First-principles data

At the r2SCAN level, the (110) surface of zinc-blende BP (F-43m) (ending in BP over BP) shows a surface energy per unit area of 2.1 J/m^2. According to r2SCAN+rVV10, the (100) surface of CuC4N2H4Cl2 (C2/m) (ending in 2 H over Cl) has a surface energy per unit area of 0.2 J/m^2. According to r2SCAN, the (10-11) facet of ZrMn6Sn6 (#191) (2 Sn termination above 3 Mn) has a surface energy per unit area of 1.0 J/m^2. At the r2SCAN+rVV10 level, the (10-1) facet of BiSb3S6 (#11) (Sb termination above S and S) shows a surface energy per unit area of 0.3 J/m^2. At the r2SCAN level, the (112) facet of Zr3Rh7Si4 (#12) (RhSi2 termination above Rh) shows a surface energy per unit area of 1.9 J/m^2. According to r2SCAN, the (0001) facet of YZnSn (#194) (a half layer of Y termination above Sn) has a surface energy per unit area of 1.3 J/m^2. At the r2SCAN level, the (0001) facet of CaIr2O6 (#162) (a half layer of Ca termination above 3 O) shows a surface energy per unit area of 0.9 J/m^2. At the r2SCAN level, the (110) facet of DyAlO3 (#62) (O termination above a half layer of O and Dy) shows a surface energy per unit area of 2.0 J/m^2. According to r2SCAN, the (111) facet of high-pressure δ-V2O5 (O termination above O and O) has a surface energy per unit area of 0.3 J/m^2. At the r2SCAN level, the (010) facet of Ta3W (#63) (Ta3W termination above Ta3W) shows a surface energy per unit area of 2.8 J/m^2. According to r2SCAN, the (110) facet of UV2Al20 (#227) (a half layer of VAl termination above 2 Al) has a surface energy per unit area of 1.4 J/m^2. At the r2SCAN level, the (210) surface of FeB-type TiSi (Pnma) (ending in Si over Ti) shows a surface energy per unit area of 1.6 J/m^2. At the r2SCAN level, the (001) surface of Ca5Pd2Au (I4/mcm) (ending in half a plane of Au over 2 Ca) shows a surface energy per unit area of 0.6 J/m^2. At the r2SCAN level, the (120) facet of MnVO3-II (O (out of MnO2) termination above O, MnO (out of MnO2) and 2 V) shows a surface energy per unit area of 0.8 J/m^2. At the r2SCAN level, the (0001) surface of SnP3 (R-3m) (ending in Sn over 3 P) shows a surface energy per unit area of 0.2 J/m^2. According to r2SCAN, the (10-10) facet of NiAs-type TiAs (As termination above 2 Ti) has a surface energy per unit area of 1.3 J/m^2. According to r2SCAN, the (100) facet of B2 CoAl (a half layer of Al termination above Co) has a surface energy per unit area of 3.1 J/m^2. At the r2SCAN level, the (20-1) facet of Mn3As2 (#12) (a half layer of Mn termination above MnAs) shows a surface energy per unit area of 0.8 J/m^2. According to r2SCAN+rVV10, the (100) facet of U(P2S6)2 (#88) (PS termination above S) has a surface energy per unit area of 0.2 J/m^2. At the r2SCAN level, the (100) facet of SrY2O4 (#63) (SrY2O4 termination above SrY2O4) shows a surface energy per unit area of 1.6 J/m^2. According to r2SCAN+U, the (01-12) facet of PbNiF6 (#148) (F termination above 2 F) has a surface energy per unit area of 0.5 J/m^2. At the r2SCAN level, the (101) facet of GdZnAsO (#129) (As termination above ZnO) shows a surface energy per unit area of 0.9 J/m^2. At the r2SCAN+U level, the (0001) surface of MgNiO3 (R-3) (ending in Mg over 3 O) shows a surface energy per unit area of 1.0 J/m^2. According to r2SCAN, the (11-20) facet of Ba3SrBiO6 (#148) (Ba2O termination above O) has a surface energy per unit area of 0.7 J/m^2. According to r2SCAN+U, the (01-12) surface of CoPtF6 (R-3) (ending in F over 2 F) has a surface energy per unit area of 0.5 J/m^2. At the r2SCAN level, the (101) surface of Eu2In (Pnma) (ending in In over Eu and 2 Eu) shows a surface energy per unit area of 0.7 J/m^2. At the r2SCAN level, the (001) surface of PbGaO(BO3) (Pnma) (ending in O over Pb, B, 2 O, O and 2 Ga) shows a surface energy per unit area of 1.1 J/m^2. At the r2SCAN level, the (001) facet of Pt2ZnAl (#123) (a half layer of Zn termination above Pt) shows a surface energy per unit area of 1.4 J/m^2. According to r2SCAN, the (110) facet of Co2Ni (#63) (a half layer of Co termination above CoNi) has a surface energy per unit area of 2.7 J/m^2. According to r2SCAN, the (001) facet of Sr2Sn(OH)8 (#14) (a half layer of O4H2 termination above 2 H) has a surface energy per unit area of 0.7 J/m^2. At the r2SCAN level, the (001) facet of HfTi4N4 (#87) (HfTi4N4 termination above HfTi4N4) shows a surface energy per unit area of 1.6 J/m^2. According to r2SCAN, the (110) facet of Zr5Ge4 (#92) (Zr5Ge4 termination above 2 Ge) has a surface energy per unit area of 1.6 J/m^2.